calcium lead fluoride CaPbF4 (Fd-3m) by HSE06, of the electrons alone, at long wavelengths -> birefringence magnitude 0.000, RI 1.609
Na5PS4Cl2 (Amm2) by r2SCAN, of the electrons alone, at long wavelengths -> birefringence magnitude 0.062, RI 1.744